First-principles data

Within GGA-PBE, ordered Ta0.5Nb0.5N (P-6m2) is found to have a lattice constant a of 2.956 Å, a lattice constant c of 11.57 Å, a density of 11.46 g/cm³, a mean distance to the nearest neighbour of 2.233 Å and a mean distance from N to its 6 nearest neighbours of 2.237 Å.
In4N2SbAs (Pmm2) ((2+2) SL) was studied in GGA-PBEsol, where its mean distance from As to its 4 nearest neighbours equals 2.588 Å.